Simulation summary

With r2SCAN, we obtain for Rh_Pd in a-Pd80Si20 (mean over sites) (remark: this method missed its lab check; a learned potential made the glass; other atoms move most in some hops; some hops don't start from their lowest state; some hops differ from the host atom's; only 2 sites gave a value; sites were chosen for an easy hop of the host's atom) a vacancy-mechanism activation energy referenced to Pd self-diffusion, ΔEm − Eb with Eb positive for attraction of 0.05 eV.

With r2SCAN ΔSCF on r2SCAN+rVV10 geometries, we obtain for a Cl atom (bonded to Al, and to Ir of the surface) of intact adsorbed AlMe2Cl on bare Ir(111) surface (coverage 0.98 per nm²) (remark: not checked against measurements; partly dissociated, with a bond stretched by over 18%) a core-level Cl 2p3/2 binding-energy shift (relative to Cl bonded to Al in gaseous AlMe2Cl, after adding the adsorbate-free surface's work function) of -1.32 eV, an initial-state part of the Cl 2p3/2 shift (relative to Cl bonded to Al in gaseous AlMe2Cl, after adding the adsorbate-free surface's work function) of 1.71 eV and a final-state (screening) part of the Cl 2p3/2 shift (relative to Cl bonded to Al in gaseous AlMe2Cl, after adding the adsorbate-free surface's work function) of -3.03 eV.

Calculations on the displacement of H2O from [Fe(H2O)6]³⁺ by C3H4N2 to form [Fe(C3H4N2)(H2O)5]³⁺ in aqueous solution (ligand, in any protonation state: pyrazole) with r2SCAN-D4/SMD//B3LYP-D4 with 12 explicit outer waters (remark: the same calculation in ωB97M-V/SMD missed its lab check; the method's mean absolute error on like measurements is 1.9 log units) yield a log₁₀ K_bind (25 °C) of 1.6.

Calculations on cleavage of hydrogen from surface-bound CH3CH2CH2CH, with CH3CH2CH2C and H both staying adsorbed, on RuAl(100) terminated by aluminum with rev-vdW-DF2 (remark: not checked against measurements) yield a surface reaction energy ΔE, each adsorbate in its own cell of 0.73 eV.

Calculations on K2Mg5Sn3 (I4/mmm) (r2SCAN structure) with HSE06 + Boltzmann transport with a constant mean free path (remark: the same calculation in r2SCAN missed its lab check; a component's sign depends on the scattering that is assumed; so anisotropic that a polycrystal's value can lie far from the mean) yield a weak-field ordinary Hall coefficient at 295 K with the magnetic field along the a axis of -3.00 ×10⁻¹⁰ m³/C, a low-field ordinary Hall coefficient RH at 295 K for B ∥ c of 66.2 ×10⁻¹⁰ m³/C and an ordinary RH at 295 K (low-field limit, directional average, negative if electron-like) of 20.1 ×10⁻¹⁰ m³/C.

With r2SCAN+rVV10, we obtain for the etch step *AlF3 + *O + HF(g) + H2O(g) → *AlF3-F + *O-H + H2O(g) (HF splitting its H-F bond over AlF3 and O, with H2O as the proton's relay) on fluorinated α-Al2O3(0001), with 15.3 bridging F per nm² (1.37 nm² cell) (remark: not checked against measurements; a surface atom is also pulled from its site) an overall reaction energy (isolated reactants to isolated products) of 0.32 eV, a reaction energy from separated reactants to adsorbed products of -0.65 eV and an energy required to desorb the volatile reaction product of 0.97 eV.

With vdW-DF2, we obtain for As(OEt)3 adsorbed on bare Cu(111) (coverage 0.67 per nm², intact) (remark: the same calculation in r2SCAN+rVV10 missed its lab check; at best metastable, as a reacted form is lower in r2SCAN+rVV10) an E_slab+ads − E_slab − E_ads,free of -0.77 eV.

With r2SCAN+rVV10, we obtain for single Mo atom on suspended 1H-MoS2 monolayer with three S-column vacancies surrounding a single ring (remark: this method missed its lab check) a binding energy at the most stable site, relative to the free atom (positive = bound) of 5.38 eV, an energy at the top of the pass-through barrier, relative to the atom far from the sheet of -3.47 eV, an E_f at the lowest-energy site (μ_Mo = bulk Mo) of 0.61 eV, a ΔETS for passing through the sheet (ref. bulk Mo) of 2.52 eV, an energy of the most strongly bound site measured from the adatom state on the pristine sheet of -4.20 eV and a saddle-point energy for permeation through the sheet, relative to an adatom on the pristine sheet of -2.29 eV.